Relaxed structures from a DFT study of these cases:
- solid Cr(C9H10O)(CO)3 (C9H10O has SMILES CC1COc2ccccc21); molecular crystal
- gaseous Cr(C9H10O)(CO)3 (C9H10O has SMILES CC1COc2ccccc21)

They can include metastable forms, forms that only their symmetry keeps from distorting, and reference structures, such as a clean host or a free molecule. Many lattices were held, and may come from another functional.

The crystal (Cr(C9H10O)(CO)3), relaxed in rev-vdW-DF2 with the lattice free:
{"group": "C2/c", "cell": {"a": 28.562, "b": 7.431, "c": 21.376, "beta": 101.72}, "sites": [["C", "8f", 0.0204, 0.1214, 0.427], ["C", "8f", 0.0398, 0.3767, 0.5919], ["C", "8f", 0.0461, 0.2597, 0.3289], ["C", "8f", 0.0534, 0.2551, 0.4016], ["C", "8f", 0.0608, 0.2448, 0.7052], ["C", "8f", 0.0718, 0.2464, 0.6382], ["C", "8f", 0.0954, 0.0704, 0.485], ["C", "8f", 0.0963, 0.2084, 0.8922], ["C", "8f", 0.1019, 0.1922, 0.4365], ["C", "8f", 0.1101, 0.2881, 0.1697], ["C", "8f", 0.1161, 0.4299, 0.5805], ["C", "8f", 0.121, 0.3115, 0.6333], ["C", "8f", 0.134, 0.0104, 0.0269], ["C", "8f", 0.1483, 0.2415, 0.4309], ["C", "8f", 0.1554, 0.4862, 0.0626], ["C", "8f", 0.1593, 0.0305, 0.8471], ["C", "8f", 0.1671, 0.2686, 0.668], ["C", "8f", 0.1681, 0.4517, 0.2542], ["C", "8f", 0.1808, 0.0409, 0.5208], ["C", "8f", 0.1859, 0.2476, 0.9379], ["C", "8f", 0.188, 0.1674, 0.4741], ["C", "8f", 0.2, 0.2382, 0.179], ["C", "8f", 0.2017, 0.4684, 0.598], ["C", "8f", 0.2078, 0.3438, 0.6491], ["Cr", "8f", 0.1451, 0.057, 0.9258], ["Cr", "8f", 0.1606, 0.4343, 0.1678], ["H", "8f", 0.0091, 0.3129, 0.5605], ["H", "8f", 0.0093, 0.0111, 0.3927], ["H", "8f", 0.0097, 0.3054, 0.3076], ["H", "8f", 0.0113, 0.1818, 0.0598], ["H", "8f", 0.0236, 0.2023, 0.7035], ["H", "8f", 0.0274, 0.4886, 0.6183], ["H", "8f", 0.0483, 0.392, 0.4194], ["H", "8f", 0.0513, 0.1248, 0.3099], ["H", "8f", 0.0657, 0.38, 0.7268], ["H", "8f", 0.0677, 0.1083, 0.6186], ["H", "8f", 0.0716, 0.3529, 0.3136], ["H", "8f", 0.0845, 0.1504, 0.7363], ["H", "8f", 0.1283, 0.1085, 0.0627], ["H", "8f", 0.1504, 0.3905, 0.0231], ["H", "8f", 0.1541, 0.3336, 0.3935], ["H", "8f", 0.1717, 0.179, 0.7093], ["H", "8f", 0.2116, 0.0199, 0.0522], ["H", "8f", 0.224, 0.2005, 0.4684], ["H", "8f", 0.2329, 0.4664, 0.0857], ["H", "8f", 0.2435, 0.3141, 0.6765], ["O", "8f", 0.0488, 0.0393, 0.4856], ["O", "8f", 0.0645, 0.3055, 0.8707], ["O", "8f", 0.0699, 0.4559, 0.5504], ["O", "8f", 0.0771, 0.1939, 0.1715], ["O", "8f", 0.1694, 0.01, 0.797], ["O", "8f", 0.1717, 0.4639, 0.3097], ["O", "8f", 0.2125, 0.3705, 0.9462], ["O", "8f", 0.2253, 0.1123, 0.1856]]}

A free molecule (12 C, 1 Cr, 10 H and 4 O atoms), relaxed in rev-vdW-DF2:
27
pbc="F F F"
H 1.965 1.134 1.328
H 2.945 0.044 2.354
H 1.306 0.501 2.857
H 2.689 -0.434 -0.445
H 2.909 -2.128 0.125
H 1.33 -1.822 1.915
H -3.22 -0.748 -1.587
H -3.322 0.109 0.754
H -1.063 -1.651 -2.542
H -1.236 0.184 2.155
O -2.408 2.364 -2.749
O 1.69 1.566 -2.165
O -0.62 3.298 0.894
C -1.789 1.752 -1.966
C 0.701 1.269 -1.611
C -0.702 2.321 0.252
O 1.226 -1.789 -1.038
C 1.929 0.252 1.986
C 2.183 -1.32 -0.027
C 1.368 -0.951 1.232
C -2.328 -0.788 -0.961
C -2.392 -0.308 0.37
C -1.121 -1.301 -1.513
C -1.209 -0.257 1.157
C 0.01 -1.312 -0.676
C -0.007 -0.774 0.634
Cr -0.833 0.789 -0.736

A free molecule (12 C, 1 Cr, 10 H and 4 O atoms), relaxed in rev-vdW-DF2:
27
pbc="F F F"
H -0.946 0.048 2.453
H -2.469 -0.852 2.719
H -2.494 0.696 1.853
H -0.152 -2.164 1.684
H -1.439 -3.171 0.926
H -2.684 -1.221 0.249
H 1.51 0.896 -3.221
H -0.171 2.502 -2.313
H 1.664 -1.461 -2.328
H -1.659 1.815 -0.407
O 2.44 -1.009 1.771
O 0.732 2.828 1.82
O 3.775 1.99 -0.881
C 1.931 -0.324 0.967
C 0.886 2.008 0.997
C 2.74 1.494 -0.647
O -0.042 -2.372 -0.384
C -1.914 -0.226 2.005
C -0.852 -2.249 0.836
C -1.699 -0.966 0.688
C 0.818 0.567 -2.446
C -0.14 1.479 -1.938
C 0.915 -0.764 -1.955
C -0.974 1.092 -0.855
C 0.014 -1.138 -0.941
C -0.904 -0.228 -0.363
Cr 1.116 0.729 -0.288
